Compound, Symmetry, System, Method, Remark, Result
CoGa₃(100) surface, P4₂/mnm, t_film = 9.4 Å, PBE, -, density of states N(E) averaged over approximately EF ± 0.2 eV 0.552 states/eV per atom
fcc Ni(001) surface, -, t_film = 10.4 Å, PBEsol, -, density of states N(E) averaged over approximately EF ± 0.2 eV 1.672 states/eV per atom; spin polarisation in the vicinity of the Fermi level -79.96 %; maximum local spin moment 0.718 μ_B
TaW2Si6, Fmmm, -, optB86b-vdW, -, density of states N(E) averaged over approximately EF ± 0.2 eV 0.265 states/eV per atom
FePdNi(010) surface, Imm2, t_film = 7.0 Å, LDA, -, density of states N(E) averaged over approximately EF ± 0.2 eV 1.176 states/eV per atom; spin polarisation in the vicinity of the Fermi level -71.97 %; maximum local spin moment 2.969 μ_B
hcp Gd(0001) surface, P6₃/mmc, t_film = 8.5 Å, RPBE, doubtful, density of states N(E) averaged over approximately EF ± 0.2 eV 1.212 states/eV per atom; spin polarisation in the vicinity of the Fermi level 45.22 %
Co₂PtAl(110) surface, Pmmm, t_film = 4.3 Å, PBEsol, -, density of states N(E) averaged over approximately EF ± 0.2 eV 1.361 states/eV per atom; spin polarisation in the vicinity of the Fermi level -73.87 %; maximum local spin moment 1.579 μ_B
Ni₂GeSi(100) surface, Pmn2₁, t_film = 8.5 Å, PBE, -, density of states N(E) averaged over approximately EF ± 0.2 eV 0.472 states/eV per atom
CuAl₅, -, "thin (001)-oriented layer, roughly 13 Å in thickness, a {111} face of the cubic parent, outermost aluminum substituted with platinum", PBEsol, doubtful, density of states N(E) averaged over approximately EF ± 0.2 eV 0.290 states/eV per atom
Ti₃Nb₃Bi₂(101̄0) surface, R32, t_film = 8.7 Å, r2SCAN, -, density of states N(E) averaged over approximately EF ± 0.2 eV 0.957 states/eV per atom
TiGeSi(001) surface, C2/c, t_film = 10.9 Å, r2SCAN, -, density of states N(E) averaged over approximately EF ± 0.2 eV 0.615 states/eV per atom
AgAl3, P-6m2, "(11-20) surface, 13.0 Å film", PBE, doubtful, density of states N(E) averaged over approximately EF ± 0.2 eV 0.468 states/eV per atom
Si₂CGe(100) surface, Pmn2₁, t_film = 4.9 Å, PBEsol, -, density of states N(E) averaged over approximately EF ± 0.2 eV 0.348 states/eV per atom
CoSi₂(112̄0) surface, P3̄m1, t_film = 5.6 Å, PBE, -, density of states N(E) averaged over approximately EF ± 0.2 eV 0.844 states/eV per atom
delafossite PdCoO₂, -, -, SCAN, -, density of states N(E) averaged over approximately EF ± 0.2 eV 0.113 states/eV per atom
Ru₂PAs(010) surface, Pmn2₁, t_film = 5.6 Å, PBEsol, -, density of states N(E) averaged over approximately EF ± 0.2 eV 1.142 states/eV per atom
PdNiSi₂(010) surface, Pmn2₁, t_film = 16.1 Å, WC, -, density of states N(E) averaged over approximately EF ± 0.2 eV 0.395 states/eV per atom